Q: What does PBEsol give for a Ni_Zn^{0} center (next to 4 Fe and 8 Zn) in FeNiZn2 (space group P4mm) (32 atoms per supercell)?
A: The density of states within about 0.4 eV of the Fermi level is 0.611 states/eV per atom, the spin polarisation near the Fermi level is -20.16 %, the net spin moment of the cell is 20.89 μB and the largest spin moment on one atom is 2.360 μB.

Task: estimate the HSE06 result for a Cu_Mg center in Ca2MgNi2 (space group C2/m) (on 1 of 7 sublattice sites).
Answer: density of states within about 0.4 eV of the Fermi level 0.352 states/eV per atom

Task: estimate the PBEsol result for a neutral H vacancy in Ca5Sn3H (space group Fmmm) (36-atom cell).
Answer: density of states within about 0.4 eV of the Fermi level 0.474 states/eV per atom

Q: What does PBEsol give for TiNb2AlC3 (space group R3m)?
A: The density of states within about 0.4 eV of the Fermi level is 0.431 states/eV per atom.

Task: estimate the SOGGA result for an In_Si center in La3CuAl3Si2 (space group P31m) (on 1 of 6 sublattice sites).
Answer: density of states within about 0.4 eV of the Fermi level 0.491 states/eV per atom

Q: What does r2SCAN+SOC give for a V_La^{0} center (15-fold site) in La2AlSi (space group Pmc21) (32 atoms per supercell)?
A: The density of states within about 0.4 eV of the Fermi level is 0.814 states/eV per atom.

Task: estimate the PBEsol result for an Ir_Ti^{0} center in CaTi2IrO8 (space group Cmmm) (24 atoms per supercell).
Answer: density of states within about 0.4 eV of the Fermi level 0.405 states/eV per atom

Task: estimate the vdW-DF2 result for an Ag_Cu center in SrCu2O3 (space group Cmmm) (on 1 of 12 sublattice sites).
Answer: density of states within about 0.4 eV of the Fermi level 0.307 states/eV per atom

Q: What does r2SCAN give for TiPdSi2 (space group P4/mmm)?
A: The density of states within about 0.4 eV of the Fermi level is 0.486 states/eV per atom.

Q: What does r2SCAN give for a Zn_Ca^{0} center in Ca2Ir4ZnGa3 (space group P-4m2) (30 atoms per supercell)?
A: The density of states within about 0.4 eV of the Fermi level is 0.402 states/eV per atom.

Task: estimate the PBEsol result for a Sn_Mg center in Mg3RhPd2Ga3 (space group P-62m) (on 1 of 9 sublattice sites).
Answer: density of states within about 0.4 eV of the Fermi level 0.386 states/eV per atom

Task: estimate the LDA result for a N_i^{0} center in Ni6In2C (space group P4/mmm) (36 atoms per supercell) (remark: doubtful: the cell's symmetry or starting geometry may have kept it from a lower structure).
Answer: density of states within about 0.4 eV of the Fermi level 0.651 states/eV per atom